Compound, Case, Theory, Remark, Harmonic vibrational frequency [cm^-1]
Q³ α-cristobalite SiO₂(101) surface (4.9 SiOH nm⁻²), "gain peak (mostly the O-H stretch of OH bonded to Si) in the infrared difference spectrum (after less before, reacting groups only, field normal to the surface, 20 cm-1 line width) of the step O-HfI3* + H2S → O-HfI2(SH)* + HI (earlier: HfI4 binds at O-H and loses I as HI), cell area 1.6 nm²", r2SCAN+rVV10, such values missed their lab check in r2SCAN+rVV10; the product may have lower forms, 3803